DFT results

| crystal | system | functional | remark | D(0 K) [eV] |
|---|---|---|---|---|
| gas-phase dissociation BCl3(thf)⁻ (rearranged) → BCl2(thf) + Cl⁻ | thf: tetrahydrofuran | ωB97M-V//ωB97X-D3(BJ) | not checked against measurements | 3.09 |
| gas-phase reaction AlH₃(C₂H₄)⁻ → AlH₂(C₂H₄) + H⁻ | - | ωB97M-V//ωB97X-D3(BJ) | not checked against measurements | 2.81 |
| MoFCl⁺ + Cl dissociation pathway of isolated MoFCl₂⁺ | - | ωB97M-V//ωB97X-D3(BJ) | not checked against measurements | 3.62 |
| gas-phase dissociation InCl2(NC4H8)⁺ → InCl2 + NC4H8⁺ (rearranged) | ligand: pyrrolidino | ωB97M-V//ωB97X-D3(BJ) | not checked against measurements; the ion is at best metastable | -0.21 |
| gas-phase dissociation SiCl2(NEt2)⁻ → SiCl2 + NEt2⁻ | - | ωB97M-V//ωB97X-D3(BJ) | not checked against measurements | 3.82 |
| gas-phase dissociation C5Me5⁺ → C10H14⁺ (SMILES C=C1C(C)=C(C)C(C)=C1C) + H | parent molecule: pentamethylcyclopentadienyl radical | ωB97M-V//ωB97X-D3(BJ) | not checked against measurements | 2.43 |
| the gas-phase dissociation CoCp(CO)2⁻ → Co(CO)2⁻ + Cp | - | ωB97M-V//ωB97X-D3(BJ) | not checked against measurements; unsure, as CCSD(T) disagrees; the double hybrid and the other functionals disagree; spin-contaminated; a ground state's spin is unsure | 3.18 |
| loss of neutral Sn from gas-phase Sn(NH₂)⁺ to give NH₂⁺ | - | ωB97M-V//ωB97X-D3(BJ) | not checked against measurements; an atom's spin-orbit lowering may be too small | 7.55 |
| CFBr⁺ + H dissociation pathway of isolated CHFBr⁺ | - | ωB97M-V//ωB97X-D3(BJ) | not checked against measurements | 4.80 |
| gas-phase reaction Mo(N₂)⁻ → Mo⁻ + N₂ | - | ωB97M-V//ωB97X-D3(BJ) | not checked against measurements | 0.03 |
| the gas-phase dissociation MnF⁻ → Mn + F⁻ | - | ωB97M-V//ωB97X-D3(BJ) | not checked against measurements | 2.40 |
| the gas-phase dissociation MoH3⁻ → MoH2⁻ + H | - | ωB97M-V//ωB97X-D3(BJ) | not checked against measurements | 2.59 |
| the gas-phase dissociation GaH(NH2)2⁺ → Ga(NH2)2⁺ + H | - | ωB97M-V//ωB97X-D3(BJ) | not checked against measurements | 1.22 |
| dissociation of WCl₅(OH)⁻ into WCl₄(OH)⁻ and Cl in the gas phase | - | ωB97M-V//ωB97X-D3(BJ) | not checked against measurements; far from the other functionals | 2.80 |
| SnCl⁺ formation via neutral loss of NH₂ from SnCl(NH₂)⁺ in the gas phase | - | ωB97M-V//ωB97X-D3(BJ) | not checked against measurements | 1.37 |
| gas-phase dissociation SnCl3(NMe2)⁺ → SnCl3 + NMe2⁺ | - | ωB97M-V//ωB97X-D3(BJ) | not checked against measurements; a ground state's spin is unsure; the ion is taken intact, though it has a lower isomer | 3.02 |
| gas-phase unimolecular decomposition of the PdOCl cation to PdCl + O⁺ | - | ωB97M-V//ωB97X-D3(BJ) | not checked against measurements; spin-contaminated | 5.38 |
| the gas-phase dissociation SnCl2(NEtMe)⁺ → SnCl2⁺ + NEtMe | - | ωB97M-V//ωB97X-D3(BJ) | not checked against measurements; the ion is at best metastable | 3.07 |
| gas-phase dissociation Co(EtCp)⁻ → Co + EtCp⁻ | - | ωB97M-V//ωB97X-D3(BJ) | not checked against measurements; unsure, as CCSD(T) disagrees | 1.94 |
| the gas-phase dissociation Co(CO)(NO)(PH3)⁻ → Co(CO)(PH3) + NO⁻ | - | ωB97M-V//ωB97X-D3(BJ) | not checked against measurements; the double hybrid and the other functionals disagree; spin-contaminated | 2.50 |
| gas-phase dissociation SbCl2(OEt)⁻ → SbCl(OEt)⁻ + Cl | - | ωB97M-V//ωB97X-D3(BJ) | not checked against measurements | 3.50 |
| gas-phase dissociation Si(iPr)Cl2⁻ → Si(iPr)Cl⁻ + Cl | - | ωB97M-V//ωB97X-D3(BJ) | not checked against measurements | 4.81 |
| the gas-phase dissociation Ru(C4H6)(CO)3⁺ → Ru(C4H6)(CO)2⁺ + CO | ligand: butadiene | ωB97M-V//ωB97X-D3(BJ) | not checked against measurements; far from the other functionals | 1.07 |
| OH⁻ + WCl fragmentation channel of gas-phase WCl(OH)⁻ | - | ωB97M-V//ωB97X-D3(BJ) | not checked against measurements | 4.72 |
| the gas-phase dissociation TiH2⁻ → TiH + H⁻ | - | ωB97M-V//ωB97X-D3(BJ) | not checked against measurements; a ground state's spin is unsure | 2.53 |
| the gas-phase dissociation Nb(OEt)2⁻ → Nb(OEt) + OEt⁻ | - | ωB97M-V//ωB97X-D3(BJ) | not checked against measurements | 4.12 |
| the gas-phase dissociation IrCp(CO)(N2)⁺ → IrCp(N2) + CO⁺ | - | ωB97M-V//ωB97X-D3(BJ) | not checked against measurements | 9.93 |
| SnCl₂⁺ formation via neutral loss of NH₃ from SnCl₂(NH₃)⁺ in the gas phase | - | ωB97M-V//ωB97X-D3(BJ) | not checked against measurements | 2.10 |
| gas-phase dissociation SiMe2(SMe)⁻ → SiMe2⁻ + SMe | - | ωB97M-V//ωB97X-D3(BJ) | not checked against measurements | 3.62 |
| the gas-phase dissociation Zn(NCO)⁻ → Zn + NCO⁻ | - | ωB97M-V//ωB97X-D3(BJ) | not checked against measurements | 0.66 |
| the gas-phase dissociation ZrHF3⁻ → ZrHF2⁻ + F | - | ωB97M-V//ωB97X-D3(BJ) | not checked against measurements | 6.55 |
| gas-phase dissociation ReO3Me⁺ (rearranged) → ReO3⁺ + CH3 | - | ωB97M-V//ωB97X-D3(BJ) | not checked against measurements; unsure, as CCSD(T) disagrees | 3.97 |